{"compound": "clean amorphous InGaZnO₄ surface", "system": "surface Zn atom (bonded to 3 O, and to O of the adsorbate; 1.6 Å below the adsorbate-free surface's top heavy atom) beside intact adsorbed MeOH, 0.86 nm⁻² coverage", "method": "HSE06 ΔSCF on r²SCAN+rVV10 geometries", "remark": "its lab check passed, but had no case like this; one small patch, and a learned potential made the glass; its calibration, in a metal, may not carry over", "EB(Zn 2p3/2) (adsorbate-free surface E_vac = 0, calibrated to one experimental line) [eV]": 1027.64}